First-principles data

| Formula | Space group | Method | E_form [eV per atom] |
|---|---|---|---|
| type-I clathrate Ba4Au3Ge20 | - | vdW-DF3-opt2 | -0.35 |
| LaV2Al20 | Fd-3m | optB88-vdW | -0.23 |
| LuRh2 Laves phase | - | r2SCAN+D3 | -0.79 |
| CsLu7S11 | Cmce | r2SCAN0 | -2.40 |